| crystal | system | theory | remark | electronic free energy relative to AbC AcB stacking with 3×10¹³ electrons per cm² [meV per unit cell] |
|---|---|---|---|---|
| bilayer PtS2 (antiparallel, midway between AbC AcB and AbC BaC) | stacking listed bottom to top, anions in uppercase, symmetric dual-gate doping, electronic temperature 300 K, fixed atomic positions | rev-vdW-DF2 with spin-orbit coupling | not checked against measurements | 23.83 |
| an antiparallel bilayer of HfSe2 midway between AbC AcB and AbC BaC stacking | sites lettered from the bottom, anions in capitals, doped by two symmetric gates, carriers at 300 K, atoms held fixed | rev-vdW-DF2 with spin-orbit coupling | not checked against measurements | 12.90 |